{"compound": "orthorhombic CsVSe₃", "space_group": "C222₁, No. 20", "method": "PBEsol", "cell volume per atom [Å³ per atom]": 27}
{"compound": "tetragonal Sc₂TiGaO", "space_group": "P4/mmm, No. 123", "method": "SevenNet-0 (machine-learned potential)", "remark": "doubtful: it relaxed to a cell whose proportions differ from the given one's by over 8%", "cell volume per atom [Å³ per atom]": 16}
{"compound": "trigonal HfPt₂S₃Se₃", "space_group": "P3m1, No. 156", "method": "rVV10", "bulk modulus B_0 [GPa]": 47}
{"compound": "monoclinic PtTeSe", "space_group": "P2/m, No. 10", "method": "rVV10", "density of states N(E) averaged over approximately E_F ± 0.4 eV [states/eV per atom]": 0.379, "ω_max(Γ) of the simulation cell [cm⁻¹]": 189.6}
{"compound": "Ti2PdFeZn2In2", "space_group": "P-4m2", "method": "PBEsol", "remark": "without LO-TO splitting", "maximum zone-center phonon frequency (no LO-TO splitting) [cm⁻¹]": 262}
{"compound": "trigonal Cd₃Zn₃S₂Te₄", "space_group": "P3m1, No. 156", "system": "[11̄00]–[0001] shear strain: +2.25%", "method": "optB88-vdW", "remark": "doubtful: the gap is so narrow that the bands may be crossed or inverted", "calculated E_g^dir [eV]": 0.020}
{"compound": "monoclinic TlScCl₂F₄", "space_group": "C2/m, No. 12", "method": "PBEsol", "remark": "doubtful", "directionally averaged hole effective mass (harmonic mean) [m_e]": 1.216}
{"compound": "orthorhombic CdBeSSe", "space_group": "Pmn2₁, No. 31", "system": "(001)-plane biaxial strain: +2.4%", "method": "PBEsol", "cell volume per atom [Å³ per atom]": 21}
{"compound": "MgTlBiCl6", "space_group": "P312", "system": "+1.2% biaxial strain in the (11-20) plane", "method": "PBEsol", "cell volume per atom [Å³ per atom]": 31}
{"compound": "orthorhombic ordered Si₀.₅Sn₀.₅", "space_group": "Imm2, No. 44", "system": "-4.5% [001] uniaxial strain", "method": "HSE06", "calculated E_g^dir [eV]": 0.197}
{"compound": "NaHTe", "space_group": "C2", "method": "PET-OMAD-S (machine-learned potential)", "heat of formation [eV atom⁻¹]": -0.3}
{"compound": "trigonal Cs₆OTe₂", "space_group": "P3̄m1, No. 164", "method": "HSE06", "calculated band-gap energy [eV]": 2.6}